DFT results

Crystal; System; Functional; Remark; Result
low-density amorphous InGaZnO4 (4.75 g/cm³); "O atom (neighbours Ga at 1.86 Å (which has 4 O), Ga at 1.86 Å (3 O), In at 2.11 Å (5 O); 2.97 Å from the defect) at interstitial H (charge -1; as H on metal; nearest metals Ga at 1.5 Å and In at 3.3 Å)"; HSE06 ΔSCF on r2SCAN geometries; "not checked against measurements; a learned potential made the glass; usually not the lowest form at this charge; without the cell's charged background, about 0.2 eV higher per unit of positive charge"; core-level O 1s binding-energy shift (relative to its element's mean in the defect-free film) 0.16 eV
amorphous SiO2 with an areal OH density of 4.1 groups/nm²; reaction O-H* + SiH4 → O-SiH3* + H2 (first ligand exchange), 1.45 nm² simulation cell; transition-state theory on r2SCAN+rVV10; "this method missed its lab check on barriers; one patch of a glass that a learned potential made"; "log10 of the rate constant of crossing the barrier in s⁻¹ (from the adsorbed state, 300 °C) -0.9; log10 of the rate constant of crossing the barrier in s⁻¹ (from the adsorbed state, 400 °C) 0.8"